First-principles data

La3Rh2In3 [P-62m]
functional: TM
formation enthalpy: -0.61 eV atom⁻¹

BaSn2 [P63/mmc]
functional: DFT-PBEsol
formation enthalpy: -0.61 eV atom⁻¹

Pb2Sn2MgTe5 [R3m]
functional: DFT-r2SCAN
formation enthalpy: -0.49 eV atom⁻¹

VHfCN [I-4m2]
functional: DFT-r2SCAN
formation enthalpy: -1.11 eV atom⁻¹

BaAl2SnO6 [R-3]
functional: MACE-MPA-0 (machine-learned potential)
formation enthalpy: -2.72 eV atom⁻¹

ordered W0.5Mo0.5Si1.25Ge0.75 [I4mm]
functional: DFT (LDA)
remark: doubtful: it includes the strain energy of another functional's geometry
formation enthalpy: -0.34 eV atom⁻¹

PtB [P6_3/mmc]
functional: r²SCAN+SOC
formation enthalpy: 0.09 eV atom⁻¹

Zr4Ta4Ag3Au [I4mm]
functional: DFT-HSE06
formation enthalpy: -0.12 eV atom⁻¹

Al2TaAsO8 [Cmmm]
functional: DFT-r2SCAN
formation enthalpy: -2.61 eV atom⁻¹

ordered Mg2Si0.5Ge0.5 [R-3m]
functional: DFT-HSE06
remark: doubtful: it includes the strain energy of another functional's geometry
formation enthalpy: -0.25 eV atom⁻¹

Cu2CrBr6 [R-3]
functional: DFT-PBEsol
remark: doubtful: it includes the strain energy of another functional's geometry
formation enthalpy: -0.67 eV atom⁻¹

Mg9InGa2 [P4/mmm]
functional: SevenNet-0 (machine-learned potential)
formation enthalpy: -0.08 eV atom⁻¹

Ga2AlB2Sb5 [R3m]
functional: DFT-r2SCAN
formation enthalpy: 0.14 eV atom⁻¹

VSn [I4/mmm]
functional: RPA@r²SCAN
formation enthalpy: -0.08 eV atom⁻¹

Si3P4 [Fd-3m]
functional: DFT-PBEsol
formation enthalpy: -0.05 eV atom⁻¹

ordered MgPb2S2.5Se0.5 [Pmm2]
functional: BEEF-vdW
formation enthalpy: -0.85 eV atom⁻¹

ordered InP0.4As0.6 [I-4m2]
functional: r²SCAN+D3(BJ)
formation enthalpy: -0.36 eV atom⁻¹

ordered K0.5Rb1.5BrClF2 [Amm2]
functional: DFT-r2SCAN
formation enthalpy: -2.02 eV atom⁻¹

TiRh4Zn2Ge [P4/mmm]
functional: DFT-HSE06
remark: doubtful: it includes the strain energy of another functional's geometry
formation enthalpy: -0.88 eV atom⁻¹

MgAg3B [P6_3/mmc]
functional: DFT-PBEsol
formation enthalpy: 0.21 eV atom⁻¹

MgAuZn [Imma]
functional: PET-OMat-S (machine-learned potential)
formation enthalpy: -0.37 eV atom⁻¹

Rb3AuCl2 [Immm]
functional: DFT-HSE06
formation enthalpy: -1.43 eV atom⁻¹

LiCuGa2Se3S [P1]
functional: DFT-r2SCAN
formation enthalpy: -0.85 eV atom⁻¹

CdSnO3 [P2_1/m]
functional: DFT-r2SCAN
formation enthalpy: -1.54 eV atom⁻¹

Ti3Nb3Ir2 [Pmm2]
functional: LAK
remark: doubtful: it includes the strain energy of another functional's geometry
formation enthalpy: -0.60 eV atom⁻¹

HfAs2O6F2 [P-3m1]
functional: r²SCAN+D3(BJ)
formation enthalpy: -2.23 eV atom⁻¹

HfRh2Cu [P4/mmm]
functional: TPSS
formation enthalpy: -0.67 eV atom⁻¹

KMnSe2 [I-4m2]
functional: SCAN
remark: doubtful: it includes the strain energy of another functional's geometry
formation enthalpy: -0.94 eV atom⁻¹

HfZr2Ti3Nb3Ga3 [Cmm2]
functional: rVV10
remark: doubtful: it includes the strain energy of another functional's geometry
formation enthalpy: -0.22 eV atom⁻¹

In2GeSTe2 [P3m1]
functional: DFT (LDA)
formation enthalpy: -0.27 eV atom⁻¹

Ti4Mo4C3N [I4mm]
functional: DFT-PBEsol
formation enthalpy: -0.74 eV atom⁻¹

Hf2CrIn [P4/mmm]
functional: rev-vdW-DF2
formation enthalpy: -0.08 eV atom⁻¹